- Sn_Si defect at film site 2 of Si/a-Ti0.50Si0.50 interface sample 4 (coordination environment: 5 Ti, 2 Si): a tunnelling model on r2SCAN (VASP, relaxed, spin orbit: False) common logarithm of the specific contact resistance ρ_c in Ω·cm² -9.38
- boron impurity occupying silicon site 1 in plane 3, surrounded by 4 Si, at an amorphous Ti0.50Si0.50 contact on silicon (wide sample 1): a tunnelling model on HSE06 + SOC common logarithm of the specific contact resistance ρ_c in Ω·cm² -8.39
- Ga_Si defect at film site 13 of Si/a-Ti0.50Si0.50 interface sample 8 (coordination environment: 6 Ti, 1 Si): a tunnelling model on HSE06 + SOC common logarithm of the specific contact resistance ρ_c in Ω·cm² -8.60
- P dopant occupying void site 1, surrounded by 1 Ti, 2 Ge and 4 Si atoms, in the film of amorphous-Ti0.50(Si,Ge)0.50-on-Si0.5Ge0.5 contact sample 14: a tunnelling model on r2SCAN (our DFT code, on VASP's structure) common logarithm of the specific contact resistance ρ_c in Ω·cm² -9.01
- As_Si at the a-Ti0.33(Si,Ge)0.67/Si0.5Ge0.5 contact (sample 4, plane 1, site 3, neighbors: 2 Ti, 2 Ge, 2 Si): a tunnelling model on HSE06 + SOC common logarithm of the specific contact resistance ρ_c in Ω·cm² -9.05
- Ga_Si defect coordinated to 1 Ge and 3 Si at site 1 in plane 2 of Si0.5Ge0.5/a-Ti0.33(Si,Ge)0.67 junction sample 4: a tunnelling model on r2SCAN (VASP, relaxed) common logarithm of the specific contact resistance ρ_c in Ω·cm² -9.14
- silicon contacted by amorphous Ti0.33Si0.67 (sample 2) with In in place of Si at site 1 of plane 2 (4 neighboring Si atoms): a tunnelling model on r2SCAN (VASP, relaxed, force limit: 0.01, spin orbit: False) common logarithm of the specific contact resistance ρ_c in Ω·cm² -9.11
- Sb replacing Si in atomic plane 1 of the interface between amorphous Ti0.50Si0.50 and Si (site 5, coordinated to 1 Ti and 4 Si, wide sample 6): a tunnelling model on r2SCAN (VASP, relaxed) common logarithm of the specific contact resistance ρ_c in Ω·cm² -9.22